Calculated properties

gas-phase dissociation SbMe2(NHtBu)⁺ → SbMe(NHtBu) + CH3⁺ | ωB97M-V//ωB97X-D3(BJ) (remark: not checked against measurements) | dissociation energy (T = 0 K): 4.76 eV
interstitial F in amorphous Ga-Zn-O with an Ga/Zn atomic ratio of 2/1, site where it relaxes to a fluoride ion in the -1 charge state, F coordinated to Ga (1.92 Å) and Zn (2.09 Å), Fermi level at the CBM, relative to ½F2 | HSE06 (relaxed in HSE06) (remark: a learned potential made the glass; not checked against measurements; one site in one model) | formation energy at charge -1: -3.76 eV